Compound & Symmetry & System & Theory & Result \\
\hline
rhombohedral Mo1 O6 Sr3 & R$\bar{3}$ & interstitial Se & the study of a defect (r2SCAN, against HSE06's band edges) & defect formation enthalpy at mid-gap E$_{F}$ under the growth conditions most favourable to the defect 1.84 eV; ΔE$_{f}$ of the interstitial (E$_{F}$ at mid-gap, μ of the pure element) 1.21 eV \\
wurtzite CdTe & P63mc & interstitial F & the study of a defect (r2SCAN, against HSE06's band edges) & defect formation enthalpy at mid-gap E$_{F}$ under the growth conditions most favourable to the defect 0.75 eV; ΔE$_{f}$ of the interstitial (E$_{F}$ at mid-gap, μ of the pure element) -2.43 eV \\
TlRe6Se8Cl3 & P-1 & As on Se's site & the study of a defect (r2SCAN+rVV10, against HSE06's band edges) & defect formation enthalpy at mid-gap E$_{F}$ under the growth conditions most favourable to the defect 0.32 eV \\
cubic cuprous oxide (Cu$_{2}$O) & Pn$\bar{3}$m & S replacing O & the study of a defect (r2SCAN, against HSE06's band edges) & defect formation enthalpy at mid-gap E$_{F}$ under the growth conditions most favourable to the defect 0.99 eV \\